Computed values

With r2SCAN+rVV10, we obtain for monoclinic Ba6Te5Se (#12) a d_NN(Ba–Se) of 3.38 Å and a d_NN(Ba–Te) of 3.47 Å.

With DFT (r2SCAN), we obtain for hexagonal NiSe (#194) a d_NN(Ni–Se) of 2.53 Å.

Calculations on Y9Mg4Co (P63/mmc) with DFT (r2SCAN) yield a d_NN(Y–Co) of 2.73 Å, a distance between nearest magnesium atoms of 3.02 Å and a d_NN(Y–Mg) of 3.30 Å.

With DFT (r2SCAN), we obtain for trigonal Hf2Ni3CuGa2 (#156) a d_NN(Ni–Ga) of 2.41 Å, a d_NN(Cu–Ga) of 2.49 Å and a d_NN(Hf–Ni) of 2.61 Å.

With DFT (r2SCAN), we obtain for MnTeS (F-43m) a d_NN(Mn–S) of 2.34 Å and a d_NN(Mn–Te) of 2.73 Å.

Calculations on orthorhombic SrLaIr2Ge4 (#38) with DFT (r2SCAN) yield a d_NN(Ir–Ge) of 2.40 Å, a d_NN(La–Ge) of 3.25 Å and a d_NN(Sr–Ge) of 3.31 Å.

Calculations on cubic TiWCr4 (#216) with DFT (r2SCAN) yield a distance between nearest chromium atoms of 2.40 Å, a d_NN(Ti–Cr) of 2.81 Å and a d_NN(W–Cr) of 2.81 Å.

Calculations on monoclinic Y4NiSe2S (#10) with DFT (r2SCAN) yield a d_NN(Y–Ni) of 2.71 Å, a d_NN(Y–S) of 2.79 Å and a d_NN(Y–Se) of 2.89 Å.

With r2SCAN+rVV10, we obtain for monoclinic Tl2Sc2USe6 (#12) a d_NN(Sc–Se) of 2.72 Å, a d_NN(U–Se) of 2.83 Å and a d_NN(Tl–Se) of 3.24 Å.

With r2SCAN+U, we obtain for triclinic Mn3OF6 (#1) a d_NN(Mn–O) of 1.84 Å and a d_NN(Mn–F) of 1.85 Å.

With DFT (r2SCAN), we obtain for monoclinic Au5Ga2Sn2 (#12) a d_NN(Au–Ga) of 2.59 Å and a d_NN(Au–Sn) of 2.81 Å.

With r2SCAN+rVV10, we obtain for trigonal LiAgNpBr6 (#163) a d_NN(Li–Br) of 2.72 Å, a d_NN(Np–Br) of 2.77 Å and a d_NN(Ag–Br) of 2.85 Å.